DFT results

Crystal, System, Theory, Remark, Result
BHF2 adsorbed on Pt(111), -, rev-vdW-DF2, "some starts fell apart, so it may be short-lived", max. F-B bond length (adsorbate) 1.33 Å; internal B-H bond length of the adsorbate 1.20 Å
otherwise clean AlN(11-20), "reaction NH3(g) + C2H5* → NH2* + C2H6(g) (exchange with a surface group; the molecule's H atom bonds to the surface group's C atom, and the rest of the molecule stays on the surface) at a surface Al atom, an adjacent N capped with H, A_cell = 1.07 nm²", rev-vdW-DF2//r2SCAN+rVV10, not checked against measurements, activation energy E_a measured from the adsorbed state 1.32 eV; transition-state energy relative to the separated reactants -0.33 eV